According to MACE-MPA-0 (machine-learned potential), orthorhombic KLiTa2S6 in Cmmm has a compression modulus of 65 GPa. According to DFT (PBE), rhombohedral InAlO3 in R32 (remark: doubtful) has a hole effective mass mh* harmonically averaged over directions of 1.745 m_e.